Within r²SCAN, TiV3Al2 [P4/nmm] is found to have a principal EFG component V_zz at the Ti site of 0.86 ×10²¹ V/m², a titanium electric field gradient (EFG) asymmetry parameter of 0.00, a magnitude of C_Q(Ti) of 5.16 MHz and a frequency of the uppermost Ti NQR line of 1.11 MHz.
Within r²SCAN, HfTi2Nb3 [P-1] is found to have a principal EFG component V_zz at the Hf site of -5.09 ×10²¹ V/m², a hafnium electric field gradient (EFG) asymmetry parameter of 0.73, a magnitude of C_Q(Hf) of 414 MHz and a frequency of the uppermost Hf NQR line of 83.8 MHz.
Within r2SCAN+U, AgCu4(AsO4)3 [C2/c] is found to have a principal EFG component V_zz at the Ag site of -4.75 ×10²¹ V/m² and a silver electric field gradient (EFG) asymmetry parameter of 0.60.
Within r2SCAN+rVV10, Rb4OI2 [I4/mmm] is found to have a principal EFG component V_zz at the O site of 0.62 ×10²¹ V/m², an oxygen electric field gradient (EFG) asymmetry parameter of 0.00, a magnitude of C_Q(O) of 0.386 MHz, a frequency of the uppermost O NQR line of 0.116 MHz, a principal EFG component V_zz at the I site of -2.58 ×10²¹ V/m² and an iodine electric field gradient (EFG) asymmetry parameter of 0.00.
Within r2SCAN+rVV10, Ba4SbAsI2 [P2/m] is found to have a principal EFG component V_zz at the Sb site of 4.75 ×10²¹ V/m², an antimony electric field gradient (EFG) asymmetry parameter of 0.34, a magnitude of C_Q(Sb) of 62.4 MHz, a frequency of the uppermost Sb NQR line of 18.3 MHz, a principal EFG component V_zz at the As site of 3.02 ×10²¹ V/m² and an arsenic electric field gradient (EFG) asymmetry parameter of 0.39.
Within r2SCAN+rVV10, In2Pa2S5 [Cmce] is found to have a principal EFG component V_zz at the In site of -2.73 ×10²¹ V/m², an indium electric field gradient (EFG) asymmetry parameter of 0.70, a magnitude of C_Q(In) of 51.0 MHz and a frequency of the uppermost In NQR line of 8.14 MHz.
Within r²SCAN, Ni4Pt5Ag [P4/mmm] is found to have a principal EFG component V_zz at the Ag site of -2.60 ×10²¹ V/m² and a silver electric field gradient (EFG) asymmetry parameter of 0.00.
double perovskite Ba2DyReO6 was studied in r²SCAN, where its principal EFG component V_zz at the Ba site equals -0.15 ×10²¹ V/m², its barium electric field gradient (EFG) asymmetry parameter equals 0.00, its magnitude of C_Q(Ba) equals 0.843 MHz, its frequency of the uppermost Ba NQR line equals 0.422 MHz, its principal EFG component V_zz at the O site equals 2.11 ×10²¹ V/m² and its oxygen electric field gradient (EFG) asymmetry parameter equals 0.12.